Er2Mo2O7 (P21)
functional: r2SCAN+U
bulk modulus B: 159 GPa

PbGeS$_{2}$ (P2$_{1}$/c, No. 14)
functional: r2SCAN+rVV10
bulk modulus B: 40 GPa